Calculated properties

Compound, System, Functional, Remark, Result
"atomic H adsorbed on TiN(111), with a full layer of O in the places of the next N", θ = 1.08 nm⁻², RPBE, not checked against measurements; an idealized termination, binding energy to the surface (negative if bound) -2.24 eV; energy of adsorption from half an isolated H2 molecule 0.05 eV
"Al(CH3CH(CH2)CH3)2(Me-amd) adsorbate on the (Al,Ni)-terminated NiAl(110) slab", "Me-amd: N,N'-dimethylacetamidinate", RPBE//rev-vdW-DF2, the same calculation in rev-vdW-DF2 missed its lab check, "ΔE_ads (negative for stable adsorption) 0.66 eV; ΔE_form (ref. Al(s), CH4(g), NH3(g), H2(g)) 11.49 eV"
ClF3 on fluorinated monoclinic HfO2(-111) with 18.3 F/nm², "non-dissociative adsorption, θ = 0.76 nm⁻²", rev-vdW-DF2//r2SCAN+rVV10, "not checked against measurements; partly dissociated, with a bond stretched by over 18%; the surface is metastable, as it has a lower form; a bond of the surface opens", binding energy to the surface (negative if bound) -0.74 eV
"Mo(CO)6 adsorbed on NH2/NH3-terminated AlN(0001), 3 NH2 and 1 NH3 per 4 top Al atoms", "non-dissociative adsorption, θ = 1.00 nm⁻²", ωB97M-V//r2SCAN+rVV10, not checked against measurements; the slab has an unscreened polarization field, binding energy to the surface (negative if bound) -0.51 eV
SiF4 adsorbed on the hydroxylated anatase TiO2 (001) surface (4.7 terminal OH nm⁻²), "non-dissociative adsorption, θ = 0.78 nm⁻²", HSE06-D3//r2SCAN+rVV10, "not checked against measurements; distant slab atoms move, so it may depend on the cell's size; the real surface's reconstruction is left out", binding energy to the surface (negative if bound) -1.02 eV
SiBr2I2(ads) on NbSi2(10-12) with Si termination, -, r2SCAN+rVV10//rev-vdW-DF2, the same calculation in rev-vdW-DF2 missed its lab check, "ΔE_ads (negative for stable adsorption) -0.74 eV; E_f (vs. HBr(g), SiH4(g), HI(g), H2(g)) -3.67 eV"
O-precovered Ir(111) (9.7 O per nm²) with adsorbed H2, cell cross-section 1.03 nm^2, RPBE//rev-vdW-DF2, the same calculation in rev-vdW-DF2 missed its lab check on clean surfaces; the search may have missed a lower arrangement of the layer, ΔE_ads (negative for stable adsorption) 0.02 eV; shift in adsorption energy vs. the clean surface (positive if weaker) -0.01 eV
"thiophene adsorbed on hydroxylated α-Al2O3(0001), with 15.3 bridging OH per nm²", "non-dissociative adsorption, θ = 0.73 nm⁻²", rev-vdW-DF2//r2SCAN+rVV10, not checked against measurements, binding energy to the surface (negative if bound) -0.43 eV
atomic Br on I-precovered Mo(110) (5.3 I/nm²), cell cross-section 1.12 nm^2, RPBE//rev-vdW-DF2, "the same calculation in rev-vdW-DF2 missed its lab check on clean surfaces; the layer rearranges into a higher form than its reference, and a lower one may exist", ΔE_ads (negative for stable adsorption) -2.52 eV; shift in adsorption energy vs. the clean surface (positive if weaker) 0.93 eV
"EtOH adsorbed on bare cubic TaN(100), distorted", "coverage 0.65 per nm², intact", RPA@PBEsol//r2SCAN+rVV10, "not checked against measurements; the thin slab distorts; the surface is metastable, as it has a lower form", binding energy to the surface (negative if bound) -1.04 eV
SiH2Cl2 on the bare p(2×2)-reconstructed Ge(100) surface with buckled dimers, "non-dissociative adsorption, θ = 0.78 nm⁻²", RPBE-D3//r2SCAN+rVV10, "the same calculation in r2SCAN+rVV10 missed its lab check; at best metastable, as a reacted form is lower in r2SCAN+rVV10", binding energy to the surface (negative if bound) -0.35 eV
SiH4 on a fluorinated bixbyite Y2O3(111) slab with 3.1 F in bridging sites per nm², "non-dissociative adsorption, θ = 0.52 nm⁻²", HSE06-D3//r2SCAN+rVV10, not checked against measurements, binding energy to the surface (negative if bound) -0.79 eV
atomic Cl adsorbed on α-cristobalite SiO2(101) with 4.9 OCH3 per nm², coverage 0.61 per nm², ωB97M-V//r2SCAN+rVV10, "not checked against measurements; at best metastable, as a reacted form is lower in r2SCAN+rVV10", binding energy to the surface (negative if bound) -0.23 eV; energy of adsorption from half an isolated Cl2 molecule 1.02 eV
SiH2Cl2 adsorbed on Si-terminated C54-TiSi2(111) precovered with 10.3 Cl per nm², 1.36 nm² cell, RPBE//rev-vdW-DF2, the same calculation in rev-vdW-DF2 missed its lab check on clean surfaces; the surface itself rearranges; the layer rearranges into a lower form than its reference; an adsorbed state may be short-lived; the layer has a lower arrangement that the search missed; may include a further rebuilding of the surface, ΔE_ads (negative for stable adsorption) 0.17 eV
"Si(OEt)4 adsorbed on Si0.5Ge0.5(100)-(2×1), with one Cl on each dimer atom", "non-dissociative adsorption, θ = 0.82 nm⁻²", HSE06-D3//r2SCAN+rVV10, not checked against measurements; one random arrangement of the alloy, binding energy to the surface (negative if bound) -0.64 eV
"H2O/Cu(100), clean surface", "non-dissociative adsorption, θ = 0.99 nm⁻²", RPBE, the same calculation in r2SCAN+rVV10 missed its lab check, binding energy to the surface (negative if bound) -0.07 eV